Calculated properties

When a substitutional F impurity at the O site (F_O) in m-hafnium dioxide (O site (3 × Hf, 2.04–2.14 Å), q = -1) is calculated with r²SCAN (remark: such values missed their lab check, which had only other elements; the frozen core may make Hf's shifts 10 to 20% too large), the initial-state Hf 4f BE shift vs. pristine bulk (one atom at 2.2 Å from the defect center, lower-valued of 2 distinct environments there) is -0.78 eV, the Hf 4f BE shift vs. defect-free bulk in the initial-state approximation (single atom 2.2 Å from the defect centre, higher-valued of 2 environments at this distance) is 0.23 eV, the initial-state Hf 4f BE shift vs. pristine bulk (one atom, 2.3 Å from defect center) is 0.03 eV, the initial-state Hf 4f BE shift vs. pristine bulk (one atom, 3.6 Å from defect center) is -0.09 eV, the initial-state Hf 4f BE shift vs. pristine bulk (one atom, 3.9 Å from defect center) is -0.28 eV and the initial-state Hf 4f BE shift vs. pristine bulk (one atom, 4.5 Å from defect center) is -0.47 eV.